| Compound | Symmetry | Case | Theory | Remark | Result |
|---|---|---|---|---|---|
| Pca2₁ ZrO2 with Y on 6.25% and W on 3.12% of the cation sites | - | cell and ions relaxed to zero stress, single Zr29Y2WO64 SQS cell, single-domain state, 1 along the long axis, 3 along P measured from the fluorite phase | DFT-LDA | not checked against measurements | piezoelectric tensor element e33 -1.81 C m⁻²; piezoelectric tensor element e31 -1.31 C m⁻²; piezoelectric tensor element e32 -1.70 C m⁻²; piezoelectric tensor element e15 -0.17 C m⁻²; piezoelectric tensor element e24 0.79 C m⁻² |
| Re | P63/mmc | free-standing 0.48 nm diameter [10-10] nanowire, 6 atoms per repeat, 300 K, current along the wire | RPBE on rescaled r2SCAN geometries | not checked against measurements; functionals differ widely on its moments | ballistic conductance 1.63 G₀; Sharvin conductance per unit cross section GSh/A 0.674 ×10¹⁵ S/m²; ballistic conductance per area normalized to the bulk value 0.611; ratio of electrical conductivity to that of the bulk for a common constant relaxation time 0.208 |
| clean (110) facet of GaAs | - | etch step *GaCl + Cl2(g) → *GaCl-Cl + Cl (on 1 As), where Cl is shared with Ga (Cl2 splitting its Cl-Cl bond; once the site has reacted with 1 Cl2), computational cell spanning 1.35 nm² in the surface plane | r2SCAN+rVV10 | - | new Ga-Cl bond length in the product 2.30 angstrom |
| low quartz SiO2(0001) with 9.7 F per square nanometre | - | etch step (*O)SiF3 + F(g) → *O• + SiF4(g) (F• breaking the last Si-O back bond, from the Si side; once the site has reacted with 1 HF), simulation cell with a 1.44 nm² cross-section parallel to the surface | HSE06-D3(BJ)//r2SCAN+rVV10 | this method missed its lab check on barriers; semilocal DFT tends to lower or remove radicals' barriers | reaction barrier with respect to the adsorbed reactant 0.44 eV; transition-state energy relative to the separated reactants 0.43 eV; ETS − E_products(ads) 1.32 eV; max_(i<j) (Ej − Ei) along the reaction path, including desorption 0.44 eV |
| amorphous In-Zn oxide (In:Zn = 1:2) | - | Zn atom (bonded to 4 O; 3.90 Å from the defect) at interstitial H (charge +1; as a hydroxyl; nearest metals Zn at 2.4 Å, Zn at 2.5 Å, Zn at 2.6 Å, In at 2.7 Å and Zn at 3.0 Å) | r2SCAN meta-GGA | not checked against measurements; a learned potential made the glass; without the cell's charged background, about 0.2 eV higher per unit of positive charge; with the core hole its sign may differ | initial-state chemical shift of the Zn 1s binding energy from its mean in the defect-free film -0.10 eV; initial-state contribution to the Zn 1s binding energy shift, referenced to the same atom with no defect present -0.03 eV |
| W in place of one Ti atom 3.1 Å below the Si/Ti-terminated TiSi(210) surface | - | axes b < c < a | RPBE on rescaled rev-vdW-DF2 geometries | the same calculation in rev-vdW-DF2 missed its lab check on pure metals | W_Ti defect formation energy with chemical potentials from solid W and solid Ti 1.22 eV; segregation energy relative to the equivalent site 5.1 Å below the surface (negative if this site is favored) -0.11 eV |
| InGaZnO4 (amorphous) | - | O atom (bonded to 3 In and 1 Ga; 3.56 Å from the defect) at an O vacancy with one H 2.6 Å away (charge -1; as H on metal; the missing O was bonded to 1 In, 1 Ga and 1 Zn; the metals nearest to the vacant site are In at 1.5 Å, Ga at 1.6 Å, Ga at 2.6 Å, Ga at 3.5 Å and Ga at 3.6 Å) | r2SCAN meta-GGA | such values missed their lab check; a learned potential made the glass; the structure isn't a minimum in HSE06; metals trap two of the electrons, and in HSE06 such forms are almost never as stable as charge +1 | C_Q(¹⁷O) -2.30 MHz; EFG tensor asymmetry 0.85 |
| monoclinic YAl3N4 | Cm, #8 | Be dopant on an Al site (BeAl), atomically ordered alloy, substitution at the 2a Wyckoff site, 4 neighbouring N atoms, average site–N distance 1.92 Å | r2SCAN meta-GGA | this charge state isn't settled | Bader charge of the Be atom in charge state +3 1.71 e; Bader charge of the Be atom in charge state +2 1.71 e; Bader charge of the Be atom in charge state 0 1.73 e; Bader charge of the Be atom in charge state -1 1.73 e |
| bare, unpassivated (-111) surface of the monoclinic polymorph of ZrO2 | - | Cl atom (bonded to 2 Zr of the surface) of reacted GeCl4 (split into Cl3Ge (on O and Zr) and Cl (on Zr)), adsorbate coverage of 0.75 per nm² | PBEsol ΔSCF on r2SCAN+rVV10 geometries | not checked against measurements; other products may be lower | EB(Cl 2p3/2) − EB(Cl 2p3/2, Cl bonded to Ge in GeCl4 gas) -3.15 eV |
| one additional N atom incorporated in an amorphous Mo2C matrix | - | one cell, deepest site, nearby atoms: Mo (1.98, 2.00, 2.10, 2.11, 2.20 Å), ZPE omitted | RPBE on rescaled r2SCAN geometries | not checked against measurements; a learned potential made the glass | solution energy per atom at the energetically most favourable site, relative to N2(g) -0.62 eV |
| cubic Al | Fm-3m, #225 | atomic N_ads on the (111) face, stepped (332) slab, no reconstruction, step type: B (close-packed, triangular microfacet), terrace width: 13.1 Å, coverage: 1 N per 8.5 Å of step, site: step, Al coordination: 2 edge + 1 foot | DFT (PBEsol) | not checked against measurements; on a coarse k-mesh; may be a saddle | relative energy ΔE with respect to the preferred site at the step 0.20 eV |
| tetragonal ordered AlSb0.5As0.5 | P-4m2, #115 | C dopant on an Al site (CAl), ordered alloy | r2SCAN+rVV10 | - | Bader charge of the C atom in charge state +1 -0.94 e; Bader charge of the C atom in charge state 0 -0.84 e; Bader charge of the C atom in charge state -1 -0.73 e |